Computed values

Compound & Symmetry & Case & Method & Remark & Result \\
\hline
face-centered cubic palladium & - & substitutional silver impurity (Ag$_{\mathrm{Pd}}$), 1/27 substitution & DFT (PBE) & - & lattice constant a 3.951 Å; mean distance from the doped site to its 12 nearest neighbours 2.800 Å; change in volume per atom 0.529 % \\
Heusler Co$_2$FeGe & - & substitutional manganese impurity at the cobalt site (Mn$_{\mathrm{Co}}$), 1/16 substitution & SCAN & doubtful: it includes the strain energy of another functional's geometry & substitution energy 0.71 eV \\
(110)-oriented Ru$_2$TaSc surface & Fm-3m & 8.9 Å thick film & DFT (PBEsol) & doubtful & density of states at the Fermi level 0.479 states/eV per atom \\
(010)-oriented titanium monosilicide surface & Cmmm & 6.3 Å thick film & DFT (PBE) & - & mean distance to the nearest neighbour 2.642 Å; distance between the film's outermost nuclei 4.169 Å; shortest distance between two atoms 2.641 Å \\
FeI2 & P-3m1 & sheet, 1 layer & r2SCAN meta-GGA & not the ground state & work function 4.98 eV \\
(100)-oriented WTa surface & Cmmm & 14.4 Å thick film & PET-OMat-S (machine-learned potential) & - & surface energy 3.29 J/m2 \\
wurtzite zinc selenide & - & substitutional sulfur impurity at the selenium site (S$_{\mathrm{Se}}$), 1/18 substitution & DFT (PBEsol) & - & lattice constant a 3.971 Å; lattice constant c 6.524 Å; mean distance from the doped site to its 4 nearest neighbours 2.347 Å; change in volume per atom -0.844 % \\
Sn$_5$Si$_3$ & P-43m & - & GFN1-xTB (tight binding) & - & volume 28.9 Å³/atom \\
(010)-oriented magnesium germanium phosphide surface & Pna2$_1$ & 8.2 Å thick film & PET-MAD-S 1.6 (machine-learned potential) & - & surface energy 0.70 J/m2 \\
tetragonal perovskite strontium hafnate & - & - & DFT (PBEsol) & - & volume 13.4 Å³/atom \\
In$_2$TeSe & R3m & 2D sheet, 1-layer-thick film & HSE06@PBE & doubtful & electron affinity 3.87 eV \\
vanadium disilicide & - & (001)-oriented slab, ~10 Å thick & RPBE & - & work function 3.96 eV \\
AlInPSb & Cm & - & PET-MAD-S 1.6 (machine-learned potential) & - & longitudinal speed of sound in a polycrystal 4.617 km/s; transverse speed of sound in a polycrystal 2.532 km/s; elastic Debye temperature 279.4 K \\
platinum(II) sulfide & P4$_2$/mmc & substitutional phosphorus impurity at the sulfur site (P$_{\mathrm{S}}$), 1-in-16 doping, with -1% equibiaxial strain parallel to (001) & DFT (PBE) & doubtful: it includes the strain energy of another functional's geometry & substitution energy 0.18 eV \\
AlZnPdSc & F-43m & - & PET-OMAD-S (machine-learned potential) & without LO-TO splitting & highest zone-center phonon 266 cm-1 \\
Al$_3$Ga$_2$InP$_6$ & Cm & neutral indium-on-gallium antisite defect (In$_{\mathrm{Ga}}$) (site 2 of 2), 36-atom supercell, referenced to the pure elements & MACE-MPA-0 (machine-learned potential) & - & formation energy 0.55 eV \\